compound, space group, system, method, remark, result
γ′-tetracobalt nitride, -, at the lattice parameters of Mn4N, GGA-PBEsol, -, magnetic moment 1.24 μB/atom
SnZrBa2O6, Fm-3m, +1.2% [001]/[110] shear strain, r²SCAN, -, E_strain 0.624 meV/atom; σ_shear 1.155 GPa
MgSiO3, C2/m, -, GGA-PBEsol, -, conduction-band effective mass 0.39 m_0
W4S3Se5, Cm, (100) in-plane biaxial strain of +1.5%, GFN1-xTB (tight binding), -, mean atomic volume 18.5 Å³ per atom
NiAs-type molybdenum mononitride, -, uniaxial [1-100] strain of -1%, PET-OMAD-S (machine-learned potential), -, E_strain 1.194 meV/atom; uniaxial normal stress (compression negative) -3.934 GPa
WMo2TiTe8, Pmm2, (010) in-plane biaxial strain of +3%, rev-vdW-DF2, -, mean atomic volume 26.6 Å³ per atom
BiSb3S3Te3, -, sheet, HSE, -, theoretical smallest direct gap 1.423 eV
NiMgClBr3, -, free-standing 2D crystal, WC, -, electron affinity 5.28 eV
Ru3Ta, Pm-3m, -, GGA-PBEsol, -, formation enthalpy -0.17 eV/atom
pyrite-type platinum diantimonide, -, -, WC, -, density of electronic states g(E) within roughly 0.4 eV on either side of the Fermi level 0.162 states/eV per atom
GeTi5C5Sn, Cm, -, MACE-MPA-0 (machine-learned potential), -, bulk modulus B 178 GPa
Ga5Al5C6As2, P3m1, +0.5% biaxial strain in the (0001) plane, GGA-PBEsol, -, density of electronic states g(E) within roughly 0.4 eV on either side of the Fermi level 0.107 states/eV per atom; E_strain 0.506 meV/atom; mean in-plane stress (negative in compression) 1.423 GPa
GaInPSb, P3m1, (0001) in-plane biaxial strain of -2.4%, MACE-MPA-0+D3(BJ) (machine-learned potential), -, E_strain 12.26 meV/atom; mean in-plane stress (negative in compression) -3.086 GPa
GeSi3O8, C2, -, GGA-PBEsol, -, harmonic mean of the directional hole effective masses 2.393 m_0
NbWSe2Te2, P3m1, "under biaxial strain of +1.6% in the (0001) plane, other dimensions fixed", rev-vdW-DF2, doubtful, density of electronic states g(E) within roughly 0.4 eV on either side of the Fermi level 0.477 states/eV per atom
NiCo2Fe, P4/mmm, -, LDA, -, formation enthalpy -0.01 eV/atom